Computed values

[r2SCAN+U] Mg4FeO5 (C2/m): net spin moment = 0.00 μ_B/atom
[PBEsol+DMFT at 600 K with a fixed double counting, paramagnetic] Cr2Rh3 (Cmcm), double counting: fixed, bands: pbesol, kelvin: 600: DMFT gap in the paramagnetic phase = 0.0 eV, effective mass enhancement from dynamical mean-field theory = 1.85, electronic specific heat coefficient γ per formula unit from dynamical mean-field theory = 23.9 mJ/(mol K²), largest long-time local moment (z component, paramagnetic DMFT) = 1.18 μ_B, highest DMFT-calculated instantaneous local moment along the quantization axis = 2.50 μ_B